DFT results

dolomite-type BaSn(BO3)2 by HSE06 hybrid DFT -> computed least direct gap 6.02 eV, density 4.81 g/cm³, energy above competing phases -17 meV/atom
orthorhombic HfSi2N4 in Pnma, no. 62 by r2SCAN meta-GGA -> computed least direct gap 1.06 eV
orthorhombic strontium magnesium nitride (SrMg2N2) in Pnma, no. 62 by HSE06 hybrid DFT -> computed least direct gap 3.15 eV, density 3.91 g/cm³, energy above competing phases 47 meV/atom
Mg3WO6 in R-3 by HSE06 hybrid DFT -> computed least direct gap 4.91 eV, computed band gap with spin-orbit coupling 4.74 eV
monoclinic NaTeO3F in P21/c, no. 14 by HSE06 hybrid DFT -> computed least direct gap 4.20 eV, computed band gap with spin-orbit coupling 4.20 eV
hexagonal Ba2Sr2CuAsS3 in P63/mmc, no. 194 by HSE06 hybrid DFT -> computed least direct gap 1.65 eV, computed band gap with spin-orbit coupling 0.81 eV
rhombohedral potassium barium fluoride (K2Ba5F12) in R-3m, no. 166 by HSE06 hybrid DFT -> computed least direct gap 7.73 eV
monoclinic barium bismuth oxide (Ba3BiO5) in C2/m, no. 12 by r2SCAN meta-GGA -> computed least direct gap 1.05 eV
monoclinic OsSi22O44(PO4) in C2, no. 5 by HSE06 hybrid DFT -> computed least direct gap 3.42 eV
monoclinic LiSr3AlSb2Se2 in P2/m, no. 10 by r2SCANh -> computed least direct gap 1.38 eV, density 4.42 g/cm³, energy above competing phases 5 meV/atom
CaNdAlO4 in Pnma by HSE06 hybrid DFT (remark: 4f levels left out) -> computed least direct gap 5.52 eV, computed band gap with spin-orbit coupling 5.36 eV
Pb2Ti3O8 in C2/m by HSE06 hybrid DFT -> computed least direct gap 3.10 eV